{"formula": "O vacancy decorated with NH near the interface of amorphous SiO2 on amorphous InGaZnO4", "case": "6.4 Å deep in a-InGaZnO4, measured from interface 1", "xc": "HSE", "remark": "one site in one model; a metastable level; the glass itself may hold the carrier; the passivant doesn't stay bonded at the defect; includes a wider rearrangement of the stack; an unsure charge correction; this method missed its lab check", "(+5/+4) charge transition level above the VBM of amorphous InGaZnO4 [eV]": 1.75}